DFT results

tantalum phosphide in I4$_1$md / r²SCAN / ΔE$_f$ -1.02 eV/atom
YHfRuIr in I4/mmm / LDA / calculated band gap E$_g$ 0.00 eV